DFT results

Task: estimate the r²SCAN, for the best-conducting or the mean polarisation result for SnPr₂Sb₄ [Immm] (remark: above a zero of ε1 at 1.80 eV that is too damped to count).
Answer: energy of the lowest plasmon for the best-conducting or the mean polarisation 14.72 eV

Q: What does r²SCAN+rVV10 give for Hf₂Si₃(010) [Pmmn]?
A: The surface energy is 1.89 J/m2.

Task: estimate the Boltzmann equation in PET-MAD, on a structure that the potential relaxed and DFT didn't result for V₂MgO₆ [C2/m] (temperature: 300).
Answer: share of the lattice thermal conductivity that is tunnelling between modes at 300 K by the Boltzmann equation in a learned potential 12.40 %, share of the heat-carrying phonons' scattering that is by four-phonon collisions at 300 K by the Boltzmann equation in a learned potential 8.9 %, free path beyond which half of the heat is carried at 300 K by the Boltzmann equation in a learned potential 4.9 nm, lattice thermal conductivity along a at 300 K by the Boltzmann equation in a learned potential 4.10 W/(m K), lattice thermal conductivity along b at 300 K by the Boltzmann equation in a learned potential 6.19 W/(m K) and lattice thermal conductivity along c at 300 K by the Boltzmann equation in a learned potential 3.78 W/(m K)

Q: What does r²SCAN+rVV10 give for rock salt LuTe?
A: The shear modulus is 23 GPa and the Young's modulus is 63 GPa.

Q: What does HSE give for TiSeO₄ [Pna2₁]?
A: The theoretical band gap is 3.90 eV.

Task: estimate the r²SCAN result for the (4-1-32) surface of Mg7Mn3V3O13 [R3].
Answer: surface energy 1.07 J/m2

Task: estimate the r²SCAN result for Fe₂BaSb₂ [I4/mmm].
Answer: volume 26.0 Å³/atom

Q: What does HSE give for ordered Sb₂Se₂.₅S₀.₅ [R-3m]?
A: The theoretical band gap is 0.29 eV.

Task: estimate the r²SCAN result for VCuBiO₅ [P2₁2₁2₁].
Answer: bulk modulus 46 GPa

Task: estimate the HSE result for GaLiSb₄ [F222].
Answer: theoretical least direct gap 1.01 eV

Q: What does r²SCAN+U give for Bi8Fe5Cr3O24 [P1]?
A: The largest atomic moment is 3.92 μB, the magnetisation is 0.05 T and the lead of parallel spins over the best other order is -86 meV per magnetic atom.

Task: estimate the r²SCAN+rVV10 result for NdSbSe [Pnma].
Answer: lowest optical vibration at Γ 53 cm⁻¹ and highest vibration at Γ, with the longitudinal shift 201 cm⁻¹